Q: What does DFT-PBEsol give for Ga2AlAs3 in P3m1?
A: The computed band-gap energy is 0.70 eV.

Q: What does hybrid DFT (HSE06) give for O3-NaCoO2(11-20) surface in R-3m (10.1 Å film)?
A: The computed band-gap energy is 2.53 eV.

Task: estimate the DFT-PBE result for SnSi2C3(1 0 0) surface in Imm2 (9.7 Å film).
Answer: computed band-gap energy 0.33 eV

Task: estimate the DFT-PBEsol result for an ultrathin sheet of Sb2Se2Te in R3m (3 layers) (remark: doubtful: the gap is so narrow that the bands may be crossed or inverted).
Answer: computed band-gap energy 0.07 eV